Computed values

AlGeTe3 in P-31m / GW (G0W0 from PBEsol) / computed band gap 1.53 eV